Calculated properties

- wurtzite BeS (space group P6_3mc, #186): GGA-PBEsol wavenumber of the lowest-lying optical phonon at the Brillouin zone centre (negative if imaginary) 156.9 cm⁻¹, relative permittivity ε_r (electronic contribution, averaged over directions) 5.408, n_avg (long-wavelength limit, mean over directions) 2.326, refractive index difference n_e − n_o 0.027
- TiWCoAl5 (space group P4/mmm): GGA-PBE wavenumber of the lowest-lying optical phonon at the Brillouin zone centre (negative if imaginary) 70.70 cm⁻¹
- rhombohedral Mg4 Se3 Te1 (space group R3m, #160): RPBE wavenumber of the lowest-lying optical phonon at the Brillouin zone centre (negative if imaginary) 34.11 cm⁻¹
- delta′-NbN, (10-10) in-plane biaxial strain of -1%: PET-OMAD-S (machine-learned potential) wavenumber of the lowest-lying optical phonon at the Brillouin zone centre (negative if imaginary) 183.9 cm⁻¹